{"compound": "4H-silicon carbide", "system": "pair made of a magnesium-on-silicon substitution and a silicon-on-carbon antisite defect (Mg(Si)–Si(C)), 4H polytype, charge +1, spin 1/2, on the hexagonal site of Si and the quasi-cubic site of C, about Cs symmetry, nucleus: C with 4 Si at 1.86 to 1.90 Å, 3.44 Å from the atom with the most spin, mean of 2 alike", "method": "r²SCAN on HSE06 geometries", "remark": "this charge is never the stable one; in a test radical the isotropic part was over 25% off the all-electron value", "isotropic HFCC for ¹³C [MHz]": 8.00, "b(¹³C) (where A∥ = a + 2b) [MHz]": 2.47}